HSE06 on r2SCAN geometries predicts that an O atom (bonded to 2 In, 1 Ga and 1 Zn; 3.34 Å from the defect) at an O vacancy (charge +2; the missing O was bonded to 1 In and 2 Ga; nearest metals In at 2.5 Å, Ga at 2.6 Å, Ga at 2.8 Å, Zn at 3.3 Å and Zn at 3.3 Å) in InGaZnO4 (amorphous, low density, 4.75 g/cm³) (remark: such values missed their lab check; a learned potential made the glass; the sign means little, as η is near 1) has a quadrupole coupling C_Q of ¹⁷O of 3.70 MHz.